Computed values

r2SCAN ΔSCF on r2SCAN+rVV10 geometries gives a surface Ir atom (bonded to 9 Ir, and to C of the adsorbate; 0.3 Å above the adsorbate-free surface's top heavy atom; one of 2 alike) beside reacted Mo(CO)6 (split into C4MoO4 (on Ir) and 2 × CO (on Ir)) on bare Ir(111) (coverage 0.98 per nm²) (remark: its lab check passed, but had no case like this; other products may be lower) a BE(Ir 4f7/2) relative to the Fermi edge with single-line experimental calibration of 61.04 eV, a XPS chemical shift of Ir 4f7/2 from the substrate component of 0.23 eV, an initial-state contribution to the Ir 4f7/2 core-level shift relative to the substrate peak of -0.10 eV and a final-state term of ΔE$_{B}$(Ir 4f7/2) relative to the substrate peak of 0.33 eV.